(100)-oriented BaCu2Si surface (Pmmn), 8.3 Å thick film by HSE06 hybrid DFT => computed energy gap 0.00 eV
Al4GaP2As3 (Cm) by DFT (PBEsol) => volume 21.8 Å³ per atom
RbHgF2Br (P21/m) by DFT-LDA (remark: doubtful: it includes the strain energy of another functional's geometry) => E_f -1.96 eV per atom
MgHgZn4Te6 (Cm), neutral Hg self-interstitial (Hg_i), periodic cell with 36 atoms by r2SCAN meta-GGA => maximum displacement of a host atom from its unrelaxed position 0.144 angstrom